Q: What does ωB97M-V//ωB97X-D3(BJ) give for the gas-phase dissociative ionization e⁻ + ZrOI2 → ZrOI⁺ + I + 2 e⁻ (remark: not checked against measurements; includes a large, rough spin-orbit shift)?
A: The thermochemical threshold at 0 K is 10.64 eV.

Q: What does transition-state theory on r2SCAN+rVV10 give for TaCl5 adsorbed on a full inhibitor layer of aniline (bound by aniline → C6H6N* + ½ H2; 2.0 per nm²) on clean tungsten (110) surface (surface cell area 1.48 nm²) (remark: not checked against measurements; the inhibitors move aside, over an unknown barrier; with estimated vibrations)?
A: The Arrhenius E_des for intact molecular desorption at 400 °C is 2.58 eV, the lg(A/s⁻¹) for desorption of the undissociated molecule, T = 400 °C is 17.8, the log10 of the rate coefficient for molecular desorption in s⁻¹ at 250 °C is -7.0, the log10 of the rate coefficient for molecular desorption in s⁻¹ at 400 °C is -1.5 and the log10 of the rate coefficient for molecular desorption in s⁻¹ at 550 °C is 2.0.